DFT results

formula	space group	functional	V/N [Å³ per atom]
Cs₃H(SH)₂	C2	r2SCAN+rVV10	27